r2SCAN+rVV10 gives the reaction OH* + CF3C2H4SH → C3H4F3S* + H2O on amorphous HfO2 surface bearing 6.7 OH groups per nm² (1.19 nm² supercell) (remark: one patch of a glass that a learned potential made) a length of the Hf-S bond created by the reaction, measured in the product of 2.61 Å.
r2SCAN+rVV10 predicts that the reaction S-H* + Hf(NMe2)4 → S-Hf(NMe2)3* + HNMe2 (first ligand exchange) on Ge(100)-2×1 covered by SH and H (one each per dimer), same-side SH arrangement along the dimer row (1.28 nm² surface cell) (remark: the reference surface relaxed to a lower form) has a Hf-S internuclear distance across the new bond in the optimized product structure of 2.51 Å.